Relaxed structures from a DFT study of H on As's site in Ga3AlAs4 (P-43m)

They can include metastable forms and reference structures, such as a clean host or a free molecule. Learned potentials proposed many of the starting structures, and made any amorphous part.

A periodic cell (Al12As47Ga36H, charge -1, atomic moments summing to 0.5 μB), relaxed in r2SCAN with forces of up to 0.11 eV/Å left:
96
Lattice="5.6712 11.3425 5.6712 5.6712 5.6712 -11.3425 -5.6712 11.3425 -5.6712" pbc="T T T"
Ga 0.001 14.217 -14.178
As 1.443 15.652 -12.815
As 4.246 12.737 -12.745
Ga 2.82 14.196 -11.369
Ga 2.829 19.799 -11.378
Al 0.009 16.977 -11.337
Al 5.669 17.004 -11.34
As 4.233 21.248 -9.952
As 4.185 9.977 -9.941
As 7.089 12.733 -9.922
As 1.377 12.776 -9.941
As -1.428 15.578 -9.916
As 4.253 15.583 -9.919
As 1.41 18.412 -9.92
As 7.106 18.41 -9.905
H 5.819 7.317 -9.642
Ga 5.427 8.455 -8.507
Ga 2.798 11.376 -8.508
Ga -0.019 14.169 -8.483
Ga 5.688 14.161 -8.502
Ga 2.826 16.989 -8.494
Ga -0.002 19.822 -8.489
Ga 5.655 19.833 -8.521
Ga 2.838 22.677 -8.517
As 7.047 9.816 -7.175
As 1.433 9.9 -7.096
As -1.392 12.707 -7.092
As 4.261 12.749 -7.082
As 1.402 15.583 -7.063
As 7.112 15.598 -7.079
As 4.25 18.409 -7.086
As 1.416 21.261 -7.088
As 7.069 21.265 -7.109
As 4.254 24.108 -7.105
As 4.173 7.046 -6.993
Ga -2.826 8.525 -5.676
Al 0.017 11.294 -5.682
Al 5.698 11.298 -5.71
Ga 2.833 14.155 -5.655
Ga 8.602 14.243 -5.658
Al 5.68 17 -5.663
Ga 2.803 19.799 -5.67
Ga 8.501 19.85 -5.695
Al 5.652 22.672 -5.684
Ga 2.801 8.497 -5.609
Ga -3.128 13.644 -5.576
Al -0.085 16.917 -5.623
Al -5.293 11.779 -5.414
As 1.404 12.743 -4.25
As 7.125 12.766 -4.297
As -1.573 15.402 -4.322
As 4.249 15.59 -4.251
As 10.088 15.75 -4.289
As 7.102 18.421 -4.26
As 4.239 21.232 -4.28
As 1.4 7.049 -4.216
As -1.39 9.904 -4.25
As 4.267 9.923 -4.244
As 1.359 18.401 -4.231
Ga -2.922 11.472 -3.074
Ga 5.671 14.145 -2.853
Ga -2.833 16.934 -2.867
Ga -0.003 2.86 -2.813
Ga 2.822 5.618 -2.789
Ga -0.007 8.484 -2.812
Ga 2.836 11.335 -2.828
Ga -0.041 14.174 -2.841
Ga 2.826 17.007 -2.828
Ga 8.526 16.98 -2.843
Ga 5.673 19.832 -2.847
Ga 0.018 19.884 -2.76
Ga 2.857 22.643 -2.83
As -1.435 12.713 -1.454
As 4.251 7.06 -1.39
As 1.425 9.912 -1.403
As 4.26 12.746 -1.408
As 1.406 15.582 -1.422
As 7.081 15.574 -1.437
As -1.423 18.404 -1.422
As 4.251 18.427 -1.418
As 1.452 4.163 -1.343
As 1.41 21.368 -1.319
Al 0.015 5.634 -0.014
Ga 2.843 8.493 0.028
Al 5.684 11.336 0.02
Ga 2.829 14.167 0.006
Ga 8.493 14.157 0.003
Al 0.004 17.005 0.005
Al 5.673 17.001 -0.01
As 4.271 9.927 1.446
As 7.088 12.754 1.44
As 4.249 15.597 1.408
As 1.409 18.446 1.409
Ga 2.824 17.015 2.822
Ga 2.896 11.358 2.898
As 4.35 12.766 4.341

A periodic cell (Al6As23Ga18H, charge +2), relaxed in HSE06 with forces of up to 0.23 eV/Å left:
48
Lattice="-5.6712 -5.6712 5.6712 -5.6712 5.6712 5.6712 -5.6712 0 -11.3425" pbc="T T T"
As -7.125 1.367 -7.065
Ga -8.248 -2.571 -5.967
Al -11.34 0.034 -5.665
Ga -8.554 2.846 -5.687
Al -11.264 -5.58 -5.6
Al -5.64 0.031 -5.641
H -10.295 -4.619 -4.651
As -9.925 1.425 -4.257
As -7.072 -1.407 -4.221
As -4.229 1.404 -4.223
Ga -11.356 2.847 -2.889
Ga -8.507 0.042 -2.846
Ga -2.806 -0.022 -2.812
Ga -5.644 2.82 -2.819
Ga -11.643 -2.564 -2.573
As -12.738 1.372 -1.458
As -7.067 -4.211 -1.405
As -9.879 -1.409 -1.407
As -4.249 -1.411 -1.409
As -7.078 1.416 -1.418
As -9.972 4.224 -1.396
Ga -8.51 -2.851 0.046
Al -11.305 0.033 0.018
Al -5.67 -0.003 0.001
Ga -8.47 2.829 0.017
As -12.721 -1.452 1.361
As -7.083 -1.415 1.413
As -1.396 -1.383 1.39
As -9.887 1.414 1.425
As -4.274 1.429 1.418
As -7.069 4.265 1.417
Ga -5.708 -2.876 2.813
Ga -8.49 -0.018 2.849
Ga -2.853 -0.007 2.78
Ga -11.284 2.828 2.827
Ga -5.678 2.846 2.847
Ga -13.901 -0.287 3.098
As -4.317 -1.402 4.22
As -7.065 -4.277 4.275
As -9.924 -1.414 4.26
As -7.084 1.417 4.254
Ga -8.531 -2.878 5.641
Al -11.319 0 5.683
Ga -8.486 2.849 5.658
As -7.13 -1.396 7.032
As -9.919 1.443 7.072
Ga -8.569 -0.004 8.492
As -9.956 -1.387 9.945

A periodic cell (Al6As23Ga18H, charge +1, net moment 1 μB), relaxed in HSE06:
48
Lattice="-5.6712 -5.6712 5.6712 -5.6712 5.6712 5.6712 -5.6712 0 -11.3425" pbc="T T T"
As -7.071 -1.376 -9.913
As -9.938 -1.472 -7.068
As -7.141 1.386 -7.073
Ga -8.496 -2.948 -5.702
Al -5.668 0.01 -5.673
Ga -8.551 2.849 -5.691
Al -11.365 -5.46 -5.514
As -7.082 -1.467 -4.312
As -9.903 1.39 -4.283
H -10.961 -4.217 -4.168
Ga -11.506 -2.954 -2.952
Ga -8.484 -0.046 -2.888
Ga -11.311 2.827 -2.902
Ga -5.637 2.799 -2.856
Ga -14.171 0.006 -2.821
Ga -2.805 -0.02 -2.824
As -9.929 -1.557 -1.579
As -12.693 1.409 -1.471
As -7.084 1.393 -1.454
As -4.245 -1.417 -1.423
As -9.936 4.258 -1.441
As -15.624 -1.273 -1.304
Al -11.272 -0.043 -0.117
Ga -8.518 -2.84 -0.029
Al -5.659 0.019 -0.002
Ga -8.462 2.826 -0.014
As -12.685 -1.457 1.322
As -9.885 -4.276 1.403
As -7.083 -1.423 1.378
As -9.9 1.384 1.356
As -4.258 1.444 1.447
As -7.056 4.266 1.409
Ga -5.675 -2.836 2.809
Ga -8.484 -0.002 2.809
Ga -11.288 2.842 2.768
Ga -2.874 -0.036 2.853
Ga -5.656 2.895 2.889
Ga -13.849 -0.259 3.049
As -9.933 -1.406 4.22
As -7.072 1.419 4.245
As -7.086 -4.219 4.258
As -12.691 1.461 4.254
Ga -8.549 -2.829 5.643
Al -11.293 0.008 5.68
Al -5.665 -0.011 5.654
Ga -8.472 2.855 5.655
As -7.132 -1.408 7.042
As -9.889 1.437 7.087

A periodic cell (Al6As23Ga18H), relaxed in HSE06:
48
Lattice="-5.6712 -5.6712 5.6712 -5.6712 5.6712 5.6712 -5.6712 0 -11.3425" pbc="T T T"
As -7.119 -1.437 -9.855
Ga -8.583 -0.139 -8.367
As -7.173 1.366 -7.041
As -9.866 -1.657 -6.849
Al -5.604 -0.037 -5.764
Al -11.312 -0.06 -5.658
Ga -8.531 2.878 -5.647
Al -11.482 -5.512 -5.483
Ga -8.388 -3.282 -5.299
As -7.001 -1.47 -4.323
As -9.913 1.4 -4.258
H -11.158 -4.232 -4.204
Ga -11.562 -2.96 -2.932
Ga -8.446 -0.06 -2.922
Ga -2.819 -0.002 -2.857
Ga -14.185 0.038 -2.762
Ga -11.263 2.881 -2.818
As -9.784 4.462 -1.66
As -9.879 -1.598 -1.619
As -7.074 1.398 -1.466
As -4.202 -1.402 -1.403
As -12.656 1.407 -1.416
As -15.655 -1.271 -1.264
Ga -8.45 -2.888 -0.068
Al -11.229 -0.113 -0.146
Ga -8.483 2.923 -0.131
Al -5.66 0.017 0.013
As -12.678 -1.41 1.341
As -9.887 1.426 1.295
As -9.901 -4.268 1.367
As -7.067 -1.444 1.398
As -7.063 4.264 1.395
As -4.255 1.393 1.511
Ga -14.054 0.386 2.368
Ga -11.323 -2.845 2.792
Ga -8.481 0.025 2.773
Ga -11.248 2.856 2.815
Ga -5.644 -2.826 2.884
Ga -5.672 2.892 2.9
As -9.918 -1.408 4.211
As -12.684 1.412 4.177
As -7.119 -4.228 4.258
As -7.06 1.391 4.271
Al -11.319 0.001 5.639
Ga -8.567 -2.845 5.675
Ga -8.487 2.817 5.685
As -7.175 -1.393 7.079
As -9.927 1.414 7.106

A periodic cell (Al6As23Ga18H, charge -1, net moment 1 μB), relaxed in HSE06 with forces of up to 0.19 eV/Å left:
48
Lattice="-5.6712 -5.6712 5.6712 -5.6712 5.6712 5.6712 -5.6712 0 -11.3425" pbc="T T T"
As -6.945 -1.226 -9.954
Ga -8.483 0.008 -8.5
As -7.084 1.452 -7.12
Ga -8.812 -3.002 -5.692
Al -5.736 -0.021 -5.678
Ga -8.515 2.878 -5.712
Al -10.978 -5.056 -5.233
As -7.221 -1.503 -4.335
As -4.236 1.376 -4.274
As -9.934 1.458 -4.267
Ga -11.363 -3.081 -3.231
Ga -5.718 -2.816 -2.884
Ga -8.539 -0.031 -2.87
Ga -14.195 0.012 -2.813
Ga -2.783 0.027 -2.787
Ga -5.63 2.791 -2.849
Ga -11.371 2.878 -2.844
As -10.02 -1.538 -1.608
As -4.274 -1.389 -1.421
As -7.103 1.406 -1.435
As -12.793 1.45 -1.421
As -9.934 4.203 -1.347
As -15.637 -1.193 -1.234
Ga -8.577 -2.826 -0.086
Al -11.348 -0.049 -0.107
Al -5.671 0.051 0.023
Ga -8.486 2.816 0.043
As -12.675 -1.487 1.384
As -7.139 -1.404 1.36
As -9.963 1.39 1.384
As -7.053 4.297 1.427
As -4.248 1.49 1.459
H -15.199 0.367 1.715
Ga -5.739 -2.806 2.817
Ga -14.142 -0.206 2.837
Ga -8.518 0.027 2.822
Ga -5.629 2.968 2.929
As -9.949 -1.39 4.237
As -4.317 -1.366 4.209
As -12.815 1.401 4.186
As -7.095 1.486 4.243
As -7.015 -4.242 4.339
Ga -8.512 -2.797 5.635
Al -11.336 0.066 5.651
Al -5.7 0.051 5.66
Ga -8.441 2.956 5.692
As -7.136 -1.362 7.055
As -9.906 1.492 7.086

A periodic cell (Al6As23Ga18H, charge -2), relaxed in HSE06:
48
Lattice="-5.6712 -5.6712 5.6712 -5.6712 5.6712 5.6712 -5.6712 0 -11.3425" pbc="T T T"
As -6.912 -1.193 -9.977
Ga -8.48 0 -8.506
As -7.123 1.444 -7.07
Ga -8.896 -3.185 -5.752
Al -5.767 -0.047 -5.654
Ga -8.544 2.876 -5.703
Al -10.885 -4.905 -5.209
As -7.26 -1.566 -4.371
As -9.934 1.44 -4.267
As -4.249 1.371 -4.264
Ga -11.431 -3.193 -3.231
Ga -5.729 -2.806 -2.896
Ga -8.544 -0.076 -2.886
Ga -5.653 2.807 -2.862
Ga -11.365 2.88 -2.874
Ga -14.181 0.006 -2.819
Ga -2.769 0.04 -2.776
As -10.043 -1.573 -1.617
As -7.117 -4.259 -1.452
As -7.111 1.395 -1.45
As -12.748 1.453 -1.465
As -4.264 -1.394 -1.427
As -9.939 4.216 -1.357
As -15.639 -1.185 -1.233
Ga -8.59 -2.823 -0.083
Al -11.339 -0.049 -0.13
Al -5.664 0.055 0.012
Ga -8.495 2.819 0.028
As -12.702 -1.457 1.378
As -7.145 -1.392 1.352
As -9.961 1.391 1.381
As -4.24 1.49 1.447
As -7.055 4.284 1.432
H -15.178 0.495 1.839
Ga -5.731 -2.777 2.816
Ga -8.519 0.036 2.823
Ga -14.132 -0.162 2.869
Ga -5.607 2.965 2.933
As -9.955 -1.387 4.232
As -4.285 -1.371 4.203
As -7.093 1.487 4.244
As -6.996 -4.221 4.343
Ga -8.506 -2.784 5.628
Al -5.692 0.027 5.648
Al -11.325 0.065 5.672
Ga -8.42 2.968 5.714
As -7.131 -1.37 7.064
As -9.899 1.498 7.093

A periodic cell (Al6As23Ga18H, charge -4), relaxed in HSE06:
48
Lattice="-5.6712 -5.6712 5.6712 -5.6712 5.6712 5.6712 -5.6712 0 -11.3425" pbc="T T T"
As -7.045 -1.302 -9.953
Ga -8.497 -0.001 -8.424
As -7.058 1.481 -7.102
As -9.863 -1.446 -6.994
Al -11.331 -0.001 -5.668
Al -5.763 -0.033 -5.663
Ga -8.477 2.894 -5.685
Al -11.113 -5.386 -5.48
Ga -8.913 -3.416 -5.334
As -7.206 -1.498 -4.309
As -9.923 1.474 -4.254
As -12.648 -1.466 -4.207
Ga -10.978 -3.408 -3.233
Ga -5.727 -2.769 -2.833
Ga -14.063 -0.006 -2.831
Ga -8.516 -0.023 -2.846
Ga -2.819 0.083 -2.832
Ga -11.346 2.903 -2.806
As -9.981 -1.489 -1.53
As -9.896 4.388 -1.455
As -7.076 -4.222 -1.395
As -4.246 -1.363 -1.42
As -12.755 1.48 -1.387
As -7.102 1.47 -1.43
Al -11.34 -0.038 -0.081
Ga -8.514 -2.765 -0.045
Al -5.665 0.074 0
Ga -8.562 2.91 -0.034
As -9.956 -4.219 1.389
As -7.087 -1.357 1.422
As -12.816 -1.287 1.449
H -15.638 -0.112 1.351
As -9.96 1.452 1.395
As -4.218 1.458 1.423
As -7.086 4.293 1.41
Ga -14.462 0.484 2.561
Ga -11.379 -2.753 2.781
Ga -8.513 0.079 2.836
Ga -5.63 2.902 2.844
Ga -5.637 -2.748 2.88
As -7.038 -4.22 4.285
As -9.933 -1.368 4.257
As -7.073 1.479 4.269
Ga -8.448 -2.755 5.678
Al -11.328 0.085 5.691
Ga -8.482 2.917 5.715
As -9.88 1.458 7.13
As -9.939 -1.319 9.941

A periodic cell (Al6As23Ga18H, charge -3, net moment 1 μB), relaxed in HSE06:
48
Lattice="-5.6712 -5.6712 5.6712 -5.6712 5.6712 5.6712 -5.6712 0 -11.3425" pbc="T T T"
As -7.095 -1.346 -9.902
Ga -8.523 -0.029 -8.382
As -7.069 1.486 -7.126
As -9.869 -1.494 -6.924
Al -11.344 0.004 -5.655
Al -5.711 0.009 -5.71
Ga -8.501 2.883 -5.708
Al -11.204 -5.426 -5.373
Ga -8.705 -3.279 -5.232
As -7.124 -1.426 -4.304
As -9.924 1.469 -4.251
As -12.722 -1.408 -4.205
Ga -11.151 -3.303 -3.33
Ga -5.692 -2.762 -2.84
Ga -14.124 0.023 -2.791
Ga -8.512 -0.014 -2.847
Ga -2.811 0.073 -2.816
Ga -11.339 2.9 -2.797
As -9.984 -1.523 -1.587
As -9.869 4.41 -1.504
As -7.089 -4.22 -1.448
As -4.245 -1.361 -1.404
As -15.647 -1.294 -1.359
As -12.754 1.485 -1.37
As -7.1 1.468 -1.427
Ga -8.512 -2.77 -0.071
Al -11.311 -0.049 -0.122
Al -5.672 0.072 0.019
Ga -8.553 2.926 -0.046
As -9.925 -4.213 1.386
As -7.085 -1.381 1.422
As -12.756 -1.347 1.384
H -15.634 -0.144 1.373
As -9.957 1.45 1.37
As -7.087 4.301 1.41
As -4.225 1.45 1.455
Ga -14.319 0.373 2.439
Ga -11.358 -2.778 2.794
Ga -8.511 0.072 2.816
Ga -5.65 -2.763 2.909
Ga -5.642 2.913 2.857
As -9.935 -1.367 4.247
As -7.045 -4.225 4.324
As -7.079 1.47 4.264
Ga -8.48 -2.757 5.689
Al -11.345 0.079 5.667
Ga -8.497 2.894 5.709
As -9.916 1.463 7.129

A periodic cell (Al6As23Ga18H, charge +2), relaxed in DD-RSH-CAM with forces of up to 0.22 eV/Å left:
48
Lattice="-5.6712 -5.6712 5.6712 -5.6712 5.6712 5.6712 -5.6712 0 -11.3425" pbc="T T T"
As -7.116 1.359 -7.07
Ga -8.268 -2.592 -5.945
Al -11.339 0.035 -5.663
Ga -8.551 2.842 -5.692
Al -11.252 -5.568 -5.587
Al -5.641 0.03 -5.637
H -10.28 -4.603 -4.636
As -9.926 1.424 -4.258
As -7.073 -1.408 -4.222
As -4.231 1.401 -4.222
Ga -11.361 2.843 -2.886
Ga -8.507 0.041 -2.846
Ga -2.803 -0.022 -2.81
Ga -5.648 2.824 -2.823
Ga -11.622 -2.584 -2.593
As -7.069 -4.211 -1.407
As -9.879 -1.41 -1.408
As -4.252 -1.408 -1.406
As -12.742 1.364 -1.449
As -7.076 1.415 -1.416
As -9.979 4.233 -1.401
Ga -8.511 -2.852 0.046
Al -11.301 0.032 0.016
Al -5.67 -0.001 0.001
Ga -8.474 2.833 0.011
As -12.725 -1.444 1.354
As -7.08 -1.412 1.409
As -1.389 -1.376 1.388
As -9.887 1.412 1.422
As -4.278 1.426 1.419
As -7.067 4.268 1.412
Ga -5.709 -2.877 2.812
Ga -2.857 -0.013 2.783
Ga -11.284 2.827 2.826
Ga -8.49 -0.019 2.85
Ga -5.678 2.849 2.85
Ga -13.922 -0.266 3.077
As -4.324 -1.408 4.229
As -7.057 -4.281 4.283
As -9.929 -1.412 4.263
As -7.082 1.415 4.257
Ga -8.532 -2.88 5.64
Al -11.321 0.004 5.681
Ga -8.483 2.853 5.659
As -7.121 -1.401 7.026
As -9.919 1.441 7.068
Ga -8.567 -0.01 8.488
As -9.958 -1.38 9.953

A periodic cell (Al6As23Ga18H, charge +1, net moment 1 μB), relaxed in DD-RSH-CAM:
48
Lattice="-5.6712 -5.6712 5.6712 -5.6712 5.6712 5.6712 -5.6712 0 -11.3425" pbc="T T T"
As -7.064 -1.369 -9.916
As -9.938 -1.481 -7.054
As -7.134 1.384 -7.073
Ga -8.511 -2.97 -5.679
Al -5.669 0.009 -5.672
Ga -8.551 2.849 -5.694
Al -11.352 -5.451 -5.504
As -7.085 -1.47 -4.318
As -9.906 1.388 -4.285
H -10.952 -4.227 -4.177
Ga -11.493 -2.965 -2.963
Ga -8.484 -0.047 -2.888
Ga -11.313 2.828 -2.9
Ga -5.64 2.801 -2.86
Ga -14.17 0.004 -2.819
Ga -2.8 -0.021 -2.821
As -9.933 -1.559 -1.582
As -12.695 1.408 -1.46
As -7.083 1.392 -1.452
As -4.249 -1.415 -1.42
As -9.939 4.27 -1.448
As -15.628 -1.265 -1.295
Al -11.27 -0.046 -0.12
Ga -8.52 -2.84 -0.029
Al -5.659 0.021 -0.001
Ga -8.467 2.83 -0.018
As -12.687 -1.449 1.316
As -9.886 -4.282 1.401
As -7.081 -1.42 1.375
As -9.903 1.379 1.351
As -4.26 1.44 1.449
As -7.053 4.267 1.405
Ga -5.674 -2.837 2.81
Ga -8.484 -0.002 2.809
Ga -11.288 2.841 2.766
Ga -2.876 -0.041 2.859
Ga -5.653 2.899 2.893
Ga -13.873 -0.228 3.019
As -9.938 -1.403 4.222
As -7.068 1.417 4.248
As -7.078 -4.223 4.267
As -12.691 1.461 4.254
Ga -8.55 -2.83 5.644
Al -11.294 0.012 5.679
Al -5.664 -0.012 5.655
Ga -8.469 2.858 5.656
As -7.125 -1.408 7.041
As -9.887 1.435 7.086

A periodic cell (Al6As23Ga18H), relaxed in DD-RSH-CAM:
48
Lattice="-5.6712 -5.6712 5.6712 -5.6712 5.6712 5.6712 -5.6712 0 -11.3425" pbc="T T T"
As -7.115 -1.432 -9.855
Ga -8.585 -0.143 -8.362
As -7.167 1.366 -7.042
As -9.865 -1.66 -6.839
Al -5.602 -0.037 -5.766
Al -11.309 -0.062 -5.656
Ga -8.53 2.879 -5.648
Al -11.478 -5.503 -5.474
Ga -8.408 -3.284 -5.293
As -7.001 -1.47 -4.336
As -9.915 1.399 -4.259
H -11.152 -4.244 -4.215
Ga -11.546 -2.974 -2.945
Ga -8.444 -0.064 -2.925
Ga -2.818 -0.002 -2.856
Ga -14.183 0.038 -2.759
Ga -11.262 2.882 -2.814
As -9.782 4.471 -1.663
As -9.881 -1.6 -1.622
As -7.074 1.393 -1.462
As -4.205 -1.399 -1.399
As -12.659 1.412 -1.408
As -15.66 -1.26 -1.254
Ga -8.45 -2.889 -0.07
Al -11.23 -0.115 -0.15
Ga -8.486 2.927 -0.135
Al -5.659 0.019 0.015
As -12.681 -1.401 1.344
As -9.892 1.424 1.287
As -9.904 -4.269 1.365
As -7.065 -1.442 1.396
As -7.06 4.264 1.392
As -4.256 1.39 1.514
Ga -14.074 0.391 2.366
Ga -11.326 -2.845 2.793
Ga -8.482 0.027 2.771
Ga -11.25 2.855 2.813
Ga -5.642 -2.824 2.884
Ga -5.668 2.896 2.905
As -9.92 -1.405 4.212
As -12.686 1.403 4.175
As -7.114 -4.229 4.263
As -7.054 1.386 4.274
Al -11.319 0.001 5.639
Ga -8.568 -2.845 5.677
Ga -8.484 2.816 5.685
As -7.168 -1.394 7.081
As -9.928 1.411 7.103

A periodic cell (Al6As23Ga18H, charge -1, net moment 1 μB), relaxed in DD-RSH-CAM with forces of up to 0.21 eV/Å left:
48
Lattice="-5.6712 -5.6712 5.6712 -5.6712 5.6712 5.6712 -5.6712 0 -11.3425" pbc="T T T"
As -6.937 -1.22 -9.962
Ga -8.479 0.005 -8.499
As -7.074 1.454 -7.121
Ga -8.823 -3.013 -5.677
Al -5.738 -0.022 -5.676
Ga -8.515 2.878 -5.716
Al -10.973 -5.059 -5.232
As -7.223 -1.505 -4.343
As -4.237 1.37 -4.277
As -9.936 1.458 -4.269
Ga -11.353 -3.086 -3.236
Ga -5.719 -2.814 -2.886
Ga -8.54 -0.032 -2.871
Ga -5.63 2.791 -2.85
Ga -14.195 0.011 -2.81
Ga -2.78 0.026 -2.784
Ga -11.375 2.878 -2.843
As -10.026 -1.538 -1.609
As -4.278 -1.387 -1.418
As -7.102 1.403 -1.434
As -12.795 1.454 -1.411
As -9.938 4.208 -1.346
As -15.644 -1.188 -1.227
Ga -8.58 -2.825 -0.087
Al -11.349 -0.048 -0.111
Al -5.67 0.052 0.024
Ga -8.486 2.818 0.043
As -12.673 -1.483 1.38
As -7.136 -1.403 1.357
As -9.967 1.386 1.38
As -7.048 4.299 1.424
As -4.249 1.487 1.459
H -15.215 0.371 1.7
Ga -5.739 -2.808 2.821
Ga -14.149 -0.198 2.829
Ga -8.518 0.026 2.822
Ga -5.626 2.969 2.931
As -9.951 -1.388 4.241
As -4.313 -1.368 4.217
As -12.816 1.401 4.185
As -7.093 1.484 4.246
As -7.007 -4.252 4.347
Ga -8.509 -2.799 5.635
Al -11.337 0.07 5.651
Al -5.699 0.05 5.66
Ga -8.438 2.959 5.693
As -7.129 -1.361 7.057
As -9.907 1.49 7.084

A periodic cell (Al6As23Ga18H, charge -2), relaxed in DD-RSH-CAM:
48
Lattice="-5.6712 -5.6712 5.6712 -5.6712 5.6712 5.6712 -5.6712 0 -11.3425" pbc="T T T"
As -6.905 -1.187 -9.985
Ga -8.476 -0.002 -8.506
As -7.115 1.446 -7.068
Ga -8.898 -3.187 -5.739
Al -5.769 -0.047 -5.653
Ga -8.545 2.878 -5.706
Al -10.883 -4.915 -5.206
As -7.262 -1.567 -4.378
As -9.936 1.438 -4.269
As -4.252 1.365 -4.266
Ga -11.42 -3.196 -3.233
Ga -5.729 -2.805 -2.898
Ga -8.544 -0.077 -2.886
Ga -5.654 2.808 -2.863
Ga -11.367 2.882 -2.875
Ga -14.181 0.006 -2.816
Ga -2.766 0.04 -2.774
As -10.049 -1.574 -1.62
As -7.116 -4.259 -1.452
As -12.748 1.456 -1.457
As -4.268 -1.393 -1.425
As -7.109 1.39 -1.448
As -9.944 4.223 -1.356
As -15.647 -1.178 -1.226
Ga -8.593 -2.823 -0.083
Al -11.338 -0.049 -0.135
Al -5.663 0.054 0.013
Ga -8.494 2.82 0.026
As -7.143 -1.391 1.349
As -12.7 -1.451 1.372
As -9.965 1.387 1.376
As -4.241 1.486 1.446
As -7.051 4.285 1.428
H -15.192 0.5 1.826
Ga -5.731 -2.779 2.819
Ga -8.519 0.036 2.823
Ga -14.138 -0.155 2.862
Ga -5.604 2.965 2.936
As -9.958 -1.385 4.236
As -4.284 -1.371 4.21
As -7.09 1.484 4.247
As -6.988 -4.231 4.351
Ga -8.503 -2.786 5.629
Al -5.691 0.028 5.649
Al -11.326 0.066 5.671
Ga -8.418 2.969 5.715
As -7.124 -1.369 7.066
As -9.901 1.496 7.089

A periodic cell (Al6As23Ga18H, charge -4), relaxed in DD-RSH-CAM with forces of up to 0.16 eV/Å left:
48
Lattice="-5.6712 -5.6712 5.6712 -5.6712 5.6712 5.6712 -5.6712 0 -11.3425" pbc="T T T"
As -7.036 -1.291 -9.961
Ga -8.492 -0.002 -8.421
As -7.052 1.491 -7.103
As -9.857 -1.451 -6.983
Al -11.328 -0.004 -5.664
Al -5.767 -0.032 -5.668
Ga -8.478 2.901 -5.684
Al -11.102 -5.367 -5.469
Ga -8.915 -3.417 -5.335
As -7.213 -1.501 -4.324
As -9.926 1.476 -4.257
As -12.635 -1.471 -4.199
Ga -10.98 -3.41 -3.236
Ga -8.52 -0.027 -2.85
Ga -5.732 -2.771 -2.839
Ga -14.059 -0.006 -2.826
Ga -2.82 0.084 -2.835
Ga -11.345 2.911 -2.807
As -9.996 -1.493 -1.536
As -9.892 4.4 -1.458
As -7.081 -4.231 -1.399
As -4.25 -1.365 -1.422
As -15.617 -1.308 -1.393
As -12.754 1.49 -1.38
As -7.101 1.463 -1.429
Al -11.343 -0.037 -0.083
Ga -8.519 -2.767 -0.049
Al -5.664 0.072 -0.001
Ga -8.563 2.91 -0.038
As -9.964 -4.223 1.385
As -7.085 -1.358 1.418
H -15.631 -0.128 1.358
As -9.964 1.447 1.389
As -4.219 1.453 1.423
As -7.084 4.291 1.408
As -12.819 -1.275 1.454
Ga -14.466 0.489 2.557
Ga -11.382 -2.752 2.782
Ga -8.514 0.078 2.837
Ga -5.627 2.902 2.848
Ga -5.636 -2.751 2.883
As -7.035 -4.229 4.288
As -9.935 -1.368 4.264
As -7.069 1.473 4.274
Ga -8.443 -2.759 5.681
Al -11.33 0.085 5.691
Ga -8.48 2.918 5.716
As -9.88 1.452 7.128

A periodic cell (Al6As23Ga18H, charge -3, net moment 1 μB), relaxed in DD-RSH-CAM:
48
Lattice="-5.6712 -5.6712 5.6712 -5.6712 5.6712 5.6712 -5.6712 0 -11.3425" pbc="T T T"
As -7.091 -1.34 -9.909
Ga -8.518 -0.03 -8.378
As -7.061 1.495 -7.128
As -9.864 -1.496 -6.914
Al -11.341 0.002 -5.652
Al -5.711 0.011 -5.716
Ga -8.5 2.888 -5.708
Al -11.198 -5.419 -5.369
Ga -8.712 -3.28 -5.23
As -7.127 -1.426 -4.317
As -9.927 1.47 -4.253
As -12.711 -1.411 -4.197
Ga -11.142 -3.307 -3.333
Ga -5.697 -2.764 -2.842
Ga -14.121 0.023 -2.785
Ga -8.515 -0.018 -2.85
Ga -2.813 0.075 -2.818
Ga -11.338 2.905 -2.795
As -9.997 -1.525 -1.59
As -9.864 4.421 -1.508
As -7.09 -4.231 -1.448
As -4.249 -1.361 -1.404
As -15.654 -1.288 -1.353
As -12.755 1.492 -1.362
As -7.1 1.463 -1.425
Ga -8.515 -2.77 -0.076
Al -11.315 -0.05 -0.122
Al -5.671 0.072 0.019
Ga -8.555 2.928 -0.049
As -9.931 -4.215 1.38
As -7.083 -1.382 1.419
As -12.76 -1.339 1.39
H -15.633 -0.154 1.371
As -9.962 1.447 1.364
As -7.085 4.301 1.408
As -4.223 1.444 1.454
Ga -14.326 0.383 2.437
Ga -11.36 -2.778 2.795
Ga -8.511 0.073 2.815
Ga -5.648 -2.764 2.913
Ga -5.639 2.912 2.857
As -7.041 -4.233 4.327
As -9.936 -1.366 4.251
As -7.074 1.465 4.268
Ga -8.476 -2.758 5.691
Al -11.344 0.078 5.669
Ga -8.497 2.892 5.709
As -9.917 1.458 7.13

A periodic cell (Al6As23Ga18H, charge -1, atomic moments summing to 0.5 μB), relaxed in r2SCAN:
48
Lattice="-5.6712 -5.6712 5.6712 -5.6712 5.6712 5.6712 -5.6712 0 -11.3425" pbc="T T T"
As -6.887 -1.256 -9.955
Ga -8.459 -0.053 -8.502
As -9.903 -1.46 -7.088
As -7.139 1.37 -7
Ga -8.751 -3.22 -5.675
Al -11.308 -0.009 -5.687
Ga -8.518 2.843 -5.657
Al -5.689 -0.096 -5.641
Al -10.767 -5.211 -5.295
As -7.202 -1.585 -4.339
As -9.927 1.416 -4.242
As -4.224 1.353 -4.238
H -11.048 -3.974 -3.902
Ga -8.496 -0.07 -2.895
Ga -11.553 -2.856 -2.819
Ga -5.697 -2.842 -2.849
Ga -2.729 0.004 -2.767
Ga -5.642 2.806 -2.848
Ga -11.341 2.859 -2.831
As -9.937 -1.512 -1.5
As -12.724 1.398 -1.456
As -4.231 -1.414 -1.419
As -7.081 1.377 -1.444
As -9.894 4.257 -1.435
As -15.585 -1.307 -1.311
Ga -8.509 -2.905 -0.051
Al -11.32 -0.048 -0.06
Al -5.647 0.008 0.016
Ga -8.479 2.831 -0.01
As -12.706 -1.456 1.391
As -7.105 -1.44 1.379
As -9.928 1.406 1.391
As -7.034 4.266 1.412
As -4.215 1.431 1.453
Ga -14.332 0.005 2.556
Ga -5.689 -2.826 2.836
Ga -8.497 0.005 2.812
Ga -5.62 2.895 2.891
As -12.821 1.347 4.144
As -9.904 -1.427 4.243
As -7.061 1.43 4.251
As -6.921 -4.279 4.377
Ga -8.467 -2.856 5.642
Al -11.324 0.034 5.627
Ga -8.396 2.928 5.692
As -7.132 -1.371 7.061
As -9.893 1.474 7.068
Ga -8.517 0.01 8.504
